{"compound": "AlN", "system": "Zn_Al–Be_Al pair, charge -1, spin 1/2, about Cs symmetry, nucleus: Al with 4 N at 1.87 to 1.90 Å, 1.9 Å from the atom with the most spin, mean of 2 alike", "method": "r2SCAN on HSE06 geometries", "remark": "the isotropic part lacks core polarization", "²⁷Al Fermi contact coupling A_iso [MHz]": -24.3, "²⁷Al anisotropic hyperfine constant b (A∥ = a + 2b) [MHz]": 0.66}